Calculated properties

We ran MACE-MPA-0 (machine-learned potential) on wolframite InNbO4 and found that its formation energy is -2.35 eV per atom.
We ran HISS+SOC on the (100) surface of KAuCl2 [C2/m] (8.1 Å film) and found that its electron affinity is 2.05 eV.